Compound; Symmetry; System; Functional; Result
VPt₂Si₃; No. 26; under biaxial strain of -1.2% in the (001) plane; DFT (r2SCAN); "largest Si–ligand distance in the first coordination shell 2.914 Å; strain perpendicular to the (001) plane 0.791 %"
ordered Sn₀.₅Ge₀.₂₅Si₀.₂₅; No. 25; under biaxial strain of -2% in the (001) plane; DFT (LDA); "largest Si–ligand distance in the first coordination shell 2.560 Å; strain perpendicular to the (001) plane 1.815 %"
SnSi₄C₂Ge₃; No. 8; under biaxial strain of +2% in the (001) plane; DFT (r2SCAN); "largest Si–ligand distance in the first coordination shell 2.114 Å; strain perpendicular to the (001) plane -1.111 %"
Zr₂VRu₃Si₃; No. 38; -; DFT (PBEsol); largest Si–ligand distance in the first coordination shell 2.764 Å
FeB-type TiSi; Pnma; +1.5% biaxial strain in the (001) plane; DFT (r2SCAN); "largest Si–ligand distance in the first coordination shell 2.766 Å; strain perpendicular to the (001) plane -0.733 %"
NiSi; Pmmn; +1.2% uniaxial strain along [010]; DFT (PBE); "largest Si–ligand distance in the first coordination shell 2.681 Å; mean transverse strain ε_trans -0.588 %"
ZrTi2Si2Ge; Cmmm; +1.5% uniaxial strain along [100]; DFT (PBE); "largest Si–ligand distance in the first coordination shell 3.035 Å; mean transverse strain ε_trans -0.537 %"
ordered Zr₀.₅Ti₀.₅Si; No. 31; under biaxial strain of +0.5% in the (001) plane; DFT (PBEsol); "largest Si–ligand distance in the first coordination shell 2.925 Å; strain perpendicular to the (001) plane -0.254 %"
ZrTi3Si4; Pm; +1% biaxial strain in the (100) plane; DFT (PBEsol); "largest Si–ligand distance in the first coordination shell 2.861 Å; strain perpendicular to the (100) plane -0.596 %"
GeSiO4; Cmmm; +0.8% uniaxial strain along [100]; DFT (PBEsol); "largest Si–ligand distance in the first coordination shell 1.816 Å; mean transverse strain ε_trans -0.097 %"
TiTa2Si6; C222; -1% uniaxial strain along [010]; DFT (PBE); "largest Si–ligand distance in the first coordination shell 2.835 Å; mean transverse strain ε_trans 0.145 %"
TiPdSi₂; No. 31; +0.5% strain applied along the [001] axis; DFT (PBEsol); "largest Si–ligand distance in the first coordination shell 3.228 Å; mean transverse strain ε_trans -0.152 %"